DFT results

Task: estimate the r2SCAN+U result for dipotassium ferrate (space group Pnma, No. 62).
Answer: enthalpy of formation -1.4 eV/atom
Measurements on K2FeO4 (Pnma) find a formation enthalpy of -1027 kJ/mol, or -1.521 eV/atom.

Task: estimate the r2SCAN+U result for Pu2F5 (space group Ibam).
Answer: enthalpy of formation -4.0 eV/atom

Q: What does r2SCAN+rVV10 give for potassium silver sulfide (KAgS2) (space group C2/c, No. 15)?
A: The enthalpy of formation is -0.6 eV/atom.

Task: estimate the r²SCAN result for hafnium titanium aluminum carbide (Hf2TiAlC) (space group P4/mmm, No. 123).
Answer: enthalpy of formation -0.6 eV/atom

Q: What does r²SCAN give for the Zn-In-Ga compound Zn2InGa9 (space group P6/mmm, No. 191)?
A: The enthalpy of formation is 0.1 eV/atom.

Task: estimate the r2SCAN+rVV10 result for AgTe2S (space group Cm, No. 8).
Answer: enthalpy of formation 0.0 eV/atom

Task: estimate the r2SCAN+rVV10 result for RbNa2ScCl6 (space group C2).
Answer: enthalpy of formation -2.3 eV/atom

Task: estimate the r²SCAN result for Hf2Co2Pd (space group P4/mbm).
Answer: enthalpy of formation -0.4 eV/atom